- platinum disulphide (space group P3̄m1), [112̄0] axis strained by -1.5%, remaining dimensions unchanged: PBE+D3(BJ) average nearest-neighbor distance 2.382 Å, shortest center-to-vertex distance in the S coordination polyhedron 2.382 Å, longest S bond length in the first coordination shell 2.392 Å
- MgZnSe2 (space group R3m), +1.5% uniaxial strain along [11-20], other dimensions held: PBEsol average nearest-neighbor distance 2.480 Å, shortest center-to-vertex distance in the Se coordination polyhedron 2.446 Å, longest Se bond length in the first coordination shell 2.588 Å
- HgZn5S6 (space group Pm), on the lattice of HgZn5Se6: r2SCAN average nearest-neighbor distance 2.456 Å, ⟨dNN⟩ (S site, 4-fold coordination) 2.492 Å
- AuTa (space group P4/mmm), on the lattice of AuCu: PBEsol average nearest-neighbor distance 2.677 Å, ⟨dNN⟩ (Ta site, 12-fold coordination) 2.726 Å
- Fe₃Pt₂Ni₅ intermetallic (space group C2/m), under biaxial strain of +4.5% in the (001) plane, other dimensions fixed: PBE average nearest-neighbor distance 2.581 Å, shortest center-to-vertex distance in the Fe coordination polyhedron 2.511 Å, longest Fe bond length in the first coordination shell 2.752 Å
- Re2SSe3 (space group P3m1), on the lattice of W2SSe3: PBE+D3(BJ) average nearest-neighbor distance 2.483 Å, ⟨dNN⟩ (Re site, 6-fold coordination) 2.502 Å
- mu-Nb₇Ni₆, under biaxial strain of +3% in the (0001) plane, other dimensions fixed: PBE average nearest-neighbor distance 2.605 Å, shortest center-to-vertex distance in the Nb coordination polyhedron 2.586 Å, longest Nb bond length in the first coordination shell 3.235 Å
- Cu₂In intermetallic (space group Amm2), using the Ag₂In cell parameters: PBE average nearest-neighbor distance 2.711 Å, ⟨dNN⟩ (Cu site, 12-fold coordination) 3.009 Å